Computed values

- MeOH adsorbed on α-quartz SiO2(0001) with 9.7 F per nm², coverage 0.70 per nm², intact: rev-vdW-DF2//r²SCAN+rVV10 (remark: not checked against measurements) binding energy to the surface (negative if bound) -0.37 eV
- chd adsorbed on Ru(0001) precovered with 11.8 H per nm², 1.02 nm² cell, chd: 1,3-cyclohexadiene: RPBE//rev-vdW-DF2 (remark: the same calculation in rev-vdW-DF2 missed its lab check on clean surfaces) ΔE_ads (negative for stable adsorption) 0.07 eV, adsorption energy penalty vs. the clean surface (positive = weaker binding) 0.79 eV
- NH3 on Ir(111) at an initial Cp coverage of 1.9 nm⁻², 1.61 nm² cell: optB88-vdW//rev-vdW-DF2 (remark: the same calculation in rev-vdW-DF2 missed its lab check on clean surfaces; the layer has a lower arrangement that the search missed) ΔE_ads (negative for stable adsorption) -0.95 eV
- O3 on Rh(211) at an initial Cp coverage of 1.7 nm⁻², 1.78 nm² cell: rev-vdW-DF2 (remark: this method missed its lab check on clean surfaces; an adsorbed state may be short-lived; it may split as it lands; the search may have missed a lower arrangement of the layer) ΔE_ads (negative for stable adsorption) -3.25 eV